First-principles data

the reaction Si3H8* → SiH3SiH2SiH2* + H* on Si-terminated Mo3Si(110) precovered with 8.9 Cl per nm², 1.35 nm² cell
functional: harmonic transition-state theory on r2SCAN+rVV10//rev-vdW-DF2
remark: the same calculation in rev-vdW-DF2 missed its lab check on clean surfaces' barriers; the barrier may be too high, as the path starts above the reactants' lowest state; the saddle has no imaginary mode on a rigid slab; the layer rearranges into a higher form than its reference, and a lower one may exist; the barrier may be too low, as DFT didn't follow the whole path
log10 of the forward rate constant in s⁻¹ (200 °C): -6.6
log10 of the forward rate constant in s⁻¹ (300 °C): -3.6
log10 of the forward rate constant in s⁻¹ (400 °C): -1.5
log10 of the reaction probability per collision from the gas (300 °C, if the layer doesn't block it): -16.3

amorphous SiO$_{2}$ bearing 2.1 trimethylsiloxy (OSiMe3) groups and 2.1 OH per nm², O atom (in C11H20O2; bonded to C, and to Si of the surface; accepting an H bond from O) of reacted 2,2,6,6-tetramethyl-3,5-heptanedione (enol) (turned into C12H23O2 (with CH3 from the slab, on Si)), coverage 0.69 per nm²
functional: r2SCAN ΔSCF on r2SCAN+rVV10 geometries
remark: its lab check passed, but had no case like this; one small patch, and a learned potential made the glass; the surface is metastable, as it has a lower form; other products may be lower
core-level O 1s binding energy (from the vacuum level of the adsorbate-free surface, calibrated to one measured line): 536.52 eV
core-level O 1s binding-energy shift (relative to the substrate's own line): -1.07 eV
initial-state part of the O 1s shift (relative to the substrate's own line): -0.71 eV
final-state (screening) part of the O 1s shift (relative to the substrate's own line): -0.36 eV

cubic OsAl (Pm$\bar{3}$m), unsupported 0.75-nm-thick nanosheet with (100) faces, made, 5 atomic layers, both faces Al-terminated, 300 K, current along [011]
functional: RPBE on rescaled r2SCAN geometries
remark: not checked against measurements
ballistic conductance per width (Fermi level shifted by -0.2 eV): 7.17 G₀/nm
ballistic conductance per width (Fermi level shifted by -0.1 eV): 5.94 G₀/nm
ballistic conductance per width (Fermi level shifted by +0.1 eV): 4.76 G₀/nm
ballistic conductance per width (Fermi level shifted by +0.2 eV): 4.14 G₀/nm

cubic diamond (C), complex of the C self-interstitial and substitutional Mg, charge -1, spin 1/2, about Cs symmetry, nucleus: C with 4 C at 1.34 to 1.51 Å, part of the defect, 1.34 Å from the atom with the most spin
functional: hybrid DFT (HSE06)
principal ¹³C hyperfine value (smallest in size): -23.5 MHz
principal ¹³C hyperfine value (middle in size): -25.1 MHz
principal ¹³C hyperfine value (largest in size): -30.3 MHz
core-polarization part of the isotropic ¹³C hyperfine coupling: 2.73 MHz

hydroxylated hexagonal La$_{2}$O$_{3}$(0001) (10.0 OH/nm²), surface O atom (bonded to 2 H and 2 La; donating an H bond to O; 0.2 Å above the adsorbate-free surface's top heavy atom) beside reacted B2H6 (rearranged), coverage 0.83 per nm²
functional: r2SCAN ΔSCF on r2SCAN+rVV10 geometries
remark: its lab check passed, but had no case like this; one of several forms of this termination; the surface is metastable, as it has a lower form; other products may be lower; a little less sure, as it converged slowly
core-level O 1s binding energy (from the vacuum level of the adsorbate-free surface, calibrated to one measured line): 536.39 eV

amorphous HfO$_{2}$ with 6.7 OH groups/nm², Sn atom (bonded to 4 Cl, and to 2 O of the surface) of intact adsorbed SnCl4, coverage 0.84 per nm²
functional: PBEsol ΔSCF on r2SCAN+rVV10 geometries
remark: not checked against measurements; one small patch, and a learned potential made the glass
core-level Sn 3d5/2 binding-energy shift (relative to Sn bonded to 4 Cl in gaseous SnCl4): -3.05 eV

amorphous In-Ga-Zn oxide (In:Ga:Zn = 1:3:6), O atom (bonded to 1 Ga and 3 Zn; 3.45 Å from the defect) at an O vacancy (charge 0; the missing O was bonded to 4 Zn; nearest metals Zn at 1.6 Å, Zn at 1.8 Å, Zn at 1.8 Å, Zn at 2.9 Å and Zn at 3.1 Å)
functional: DFT (r2SCAN)
remark: such values missed their lab check; a learned potential made the glass
quadrupole coupling C_Q of ¹⁷O: 3.15 MHz
field-gradient asymmetry η: 0.49

Si-H bond cleavage in SiH(SiH$_{3}$)$_{2}$-H (Si cluster model) by aqueous HF, 6 further explicit waters, etchant at 1 mol/L, associative path
functional: ωB97M-V/SMD//B3LYP-D4
remark: this method missed its lab check
electronic energy of the reactant complex relative to the separated reactants: -24.2 kJ/mol
electronic energy of the first transition state relative to the separated reactants (Si-F forms and 2 H transfers): 20.4 kJ/mol
electronic energy of the intermediate relative to the separated reactants (adduct): 10.9 kJ/mol
electronic energy of the second transition state relative to the separated reactants (Si-H breaks and H transfer): 31.7 kJ/mol
electronic energy of the product complex relative to the separated reactants: -67.0 kJ/mol

Al (Fm-3m), randomly placed Br atoms on Al sites, 5.8 per 100 lattice sites
functional: LDA on PBEsol geometries
remark: the lattice partly rebuilt itself on relaxing; a cell changed shape, which a film might not allow
density of states at the Fermi level: 0.41 states/(eV atom)

non-crystalline In-Zn oxide of metal composition In:Zn = 2:1, In atom (bonded to 6 O; 3.85 Å from the defect) at interstitial H (charge -1; as a hydroxyl; nearest metals In at 2.4 Å, In at 2.7 Å, In at 2.7 Å, In at 3.3 Å and In at 3.4 Å)
functional: LAK on r2SCAN geometries
remark: such values missed their lab check, which had only other elements; a learned potential made the glass; it may ionize in a larger cell; metals trap two of the electrons, and in HSE06 such forms are almost never as stable as charge +1; the sign means little, as η is near 1
quadrupole coupling C_Q of ¹¹⁵In: -176 MHz

a-InGaZnO (In:Ga:Zn = 10:1:1), In atom (bonded to 6 O at 2.07 to 2.46 Å) (the higher in coupling of 2 such), defect-free, quenched sample 7
functional: LAK on r2SCAN geometries
remark: such values missed their lab check, which had only other elements; a learned potential made the glass
quadrupole coupling C_Q of ¹¹⁵In: -260 MHz

an O vacancy with added N near the interface of amorphous ZrO2 on amorphous Al2O3, 0.1 Å into the amorphous Al2O3 from interface 1
functional: TASK
remark: one site in one model; a metastable level in HSE06; the glass itself may hold the carrier; the same calculation in HSE06 missed its lab check
transition level above valence band of amorphous ZrO2 (+3/+2): 0.55 eV

Si$_{2}$Cl$_{6}$/Si$_{0.5}$Ge$_{0.5}$(100) adsorption system, clean p(2×2) substrate with buckled dimers, coverage 0.82 per nm², intact
functional: RPBE-D3//r2SCAN+rVV10
remark: the same calculation in r2SCAN+rVV10 missed its lab check; one random arrangement of the alloy; at best metastable, as a reacted form is lower in r2SCAN+rVV10
adsorption energy (negative if bound): -0.45 eV

slab model of the tetragonal Hf$_{0.5}$Zr$_{0.5}$O$_{2}$ (001) surface (P42/nmc, free-standing, 6 cation layers), indexed on a 3.6 × 3.6 × 5.2 Å cell, Hf and Zr in alternate planes, with 4 H2O taken up on each face per 26 Å² cell
functional: r2SCAN+rVV10
remark: not checked against measurements; it may have no barrier to the lower form; some molecules are loosely bound and turn easily; sensitive to the arrangement of H; only metastable; the k-mesh can miss a band edge
ionisation energy (face with the higher vacuum level): 7.49 eV
ionisation energy (face with the lower vacuum level): 7.40 eV
electron affinity (face with the higher vacuum level): 2.73 eV
electron affinity (face with the lower vacuum level): 2.64 eV

reaction HfHCpN* → HfCpN* + H* on Hf/N-terminated HfN(100)
functional: harmonic transition-state theory on optB88-vdW//rev-vdW-DF2
remark: the same calculation in rev-vdW-DF2 missed its lab check on barriers
log10 of the forward rate constant in s⁻¹ (200 °C): 0.2
log10 of the forward rate constant in s⁻¹ (300 °C): 2.5
log10 of the forward rate constant in s⁻¹ (400 °C): 4.1
log10 of the backward rate constant in s⁻¹ (300 °C, per site at unit coverages): 8.9

SiI$_{3}$OCH$_{3}$(ads) → CH$_{3}$O(ads) + SiI$_{3}$(ads) on HfSi(210) (Si termination, cell axes b < c < a)
functional: harmonic transition-state theory on RPBE//rev-vdW-DF2
remark: an adsorbate has partly split; the path may rise further; it probably has a faster way to split; only an estimate, as no saddle converged
log10 of the forward rate constant in s⁻¹ (200 °C): 7.9
log10 of the forward rate constant in s⁻¹ (300 °C): 8.6
log10 of the forward rate constant in s⁻¹ (400 °C): 9.1
log10 of the backward rate constant in s⁻¹ (300 °C, per site at unit coverages): 3.2